DFT results

With rev-vdW-DF2, we obtain for rhombohedral Ge4TeF6 [R3] (remark: doubtful) a hole mass (harmonic mean over directions) of 0.506 m_e.
Calculations on ZrTiSi2 [Pmm2] with r2SCAN yield a volume of 16.5 Å³/atom.
Calculations on rhombohedral MgPb3Se2Te2 [R3m] (ε_biax = -2% in the (10-10) plane) with HSE06 yield a calculated smallest direct gap of 0.994 eV, an energy relative to the unstrained cell of 5.809 meV/atom and a mean in-plane stress, positive in tension of -1.589 GPa.
With CAM-B3LYP+SOC, we obtain for hexagonal RbLuTe2 [P6_3/mmc] a lowest optical phonon at the zone centre (negative if imaginary) of 24.30 cm⁻¹.